Computed values

## La₆C₂N(010) surface in C2/m, no. 12, slab thickness = 3.6 Å
HSE06 hybrid DFT results
work function Φ: 2.41 eV